Calculated properties

Task: estimate the PET-OMAD-S (machine-learned potential) result for K2CsI3 (#164).
Answer: softest optical mode frequency at q = 0 (negative if unstable) 34.43 cm⁻¹